1. LaSnSe in P4/nmm, neutral La vacancy, 24-atom cell: rev-vdW-DF2 density of states within about 0.4 eV of the Fermi level 0.549 states/eV per atom
2. Hf<sub>2</sub>Cr<sub>3</sub>Al in #166, Zn-for-Al substitution (ZnAl), 1 in every 4 substituted: DFT (r2SCAN) density of states within about 0.4 eV of the Fermi level 1.039 states/eV per atom
3. SrGa6 in P4/mmm: r2SCAN-L density of states within about 0.4 eV of the Fermi level 0.289 states/eV per atom
4. Pt<sub>5</sub>AgZn<sub>6</sub> in #65, neutral Pt-site vacancy (VPt) (site 3 of 3), cell size N<sub>atoms</sub> = 36: HISS density of states within about 0.4 eV of the Fermi level 0.174 states/eV per atom